First-principles data

rigid-ion Morse (force field) predicts that Sn3GeO8 (Pmmm) has an energy difference ΔE with respect to the Immm ordered configuration of 11.74 meV/atom.
LDA predicts that ordered Hf0.75Ti0.25O2 (Cmmm, #65) has an energy difference ΔE with respect to the Immm ordered configuration of -0.418 meV/atom.
HSEsol predicts that TiSnSi2O8 (Pmmn) (remark: doubtful: it includes the strain energy of another functional's geometry) has an energy difference ΔE with respect to the Immm ordered configuration of -7.399 meV/atom.
MACE-MPA-0 (machine-learned potential) gives C3Ta2Zr (C2/c, #15) an energy difference ΔE with respect to the Immm ordered configuration of -3.092 meV/atom.
RPBE gives ordered Si0.25Ge0.75O2 (Pmm2, #25) an energy difference ΔE with respect to the Immm ordered configuration of 3.192 meV/atom.